r2SCAN with HSE06 band edges predicts that interstitial O in SrCa2O3 (P-3m1) has a spectral width of the emission at T = 300 K (h⁺ capture, initial q = -2) of 0.64 eV.
r2SCAN+rVV10 gives a random alloy of B0.964Sb0.036N (P63/mmc) (remark: The cell didn't keep the structure that is given, since its atoms moved up to 1.2 Å from their sites, so its values are those of a distorted form) a formation enthalpy of -1.30 eV atom⁻¹.
r2SCAN predicts that a dilute Cr solute in PrPdZn (P-62m) (remark: it replaces Zn; with a chemical potential of -0.44 eV for the replaced atom) has a solution enthalpy referenced to the pure solute element of 0.66 eV.
HSE06 predicts that a random alloy of Ba5Nb0.5Ta3.5O15 (P-3m1) has a calculated Eg^SOC of 4.35 eV, a calculated minimum direct band gap of 4.45 eV, a calculated bandgap bowing coefficient b of 0.68 eV and a SOC-corrected bandgap bowing parameter of 0.42 eV.
r2SCAN predicts that the (001) surface of Sr2Cu2CoO2S2 (I4/mmm) (ending in half a plane of Cu over S) has an isotropic part of the surface stress tensor (positive for tension) of -1.0 N/m.
r2SCAN gives VNiGe(100) (Pnma) (top layer V, then Ni) an isotropic part of the surface stress tensor (positive for tension) of -4.1 N/m.
r2SCAN predicts that the (100) surface of spinel MgIn2O4 (Fd-3m) (ending in half a plane of Mg over In2O4, from the bulk band edges) has a VBM depth below vacuum of 6.34 eV.
r2SCAN with HSE06 band edges gives F substituting for O in NaPO3NH3 (P63) (at the chemical potentials of the host's decomposition phases) a defect formation energy ΔHD,q (q = +1, EF = EV) of -2.54 eV, a defect formation energy ΔHD,q (q = 0, EF = EV) of 2.44 eV and a defect formation energy ΔHD,q (q = -1, EF = EV) of 6.71 eV.
r2SCAN predicts that CrGe(100) (P213) (top layer Cr, then Ge) has an isotropic part of the surface stress tensor (positive for tension) of 0.3 N/m.
r2SCAN with HSE06 band edges predicts that a missing F atom in trigonal K2GeF6 has a number of unpaired electrons (q = +1) of 0.00, a number of unpaired electrons (q = 0) of 1 and a number of unpaired electrons (q = -1) of 0.00.
r2SCAN with HSE06 band edges gives an interstitial H atom in Zn5SeS4 (I-4m2) (growth conditions most conducive to defect formation) a defect formation energy ΔHD,q (q = +1, EF = EV) of 0.59 eV and a defect formation energy ΔHD,q (q = -1, EF = EV) of 4.35 eV.
r2SCAN+U+rVV10 predicts that NaMn3Br8 (C2/m) has a net moment μ_net of the free-standing layer of 14 μB per formula unit, a layer thickness d (between outermost atomic centres) of 3.13 Å, a bulk layer spacing d of 6.15 Å and a d_min (interlayer, atom to atom) of 3.74 Å.
r2SCAN+rVV10 predicts that the (001) surface of CaYCuTe3 (P21/m) (ending in 2 Te over Y, from the bulk band edges) has a VBM depth below vacuum of 4.78 eV.
r2SCAN+rVV10 with HSE06 band edges predicts that a missing Sb atom in Ca2Sb2S5 (P21/c) (Wyck. 4e, frac. coords [0.12, 0.74, 0.57]) has a charge-state transition level (+1/−1) referenced to the VBM of 0.61 eV, a charge-state transition level (+1/−1) under the CBM of 1.53 eV, a charge-state transition level (−2/−3) referenced to the VBM of 1.32 eV and a charge-state transition level (−2/−3) under the CBM of 0.83 eV.
r2SCAN+rVV10 predicts that In4GeSb2Te(110) (I-42m) (top layer a half layer of Sb, then In) has a surface formation energy of 0.82 J m⁻².
r2SCAN+rVV10 with HSE06 band edges predicts that Cl substituting for O in Pb2O3 (R-3) (remark: further charges may be stable) has a charge-state transition level (+1/−1) referenced to the VBM of 1.55 eV and a charge-state transition level (+1/−1) under the CBM of 0.73 eV.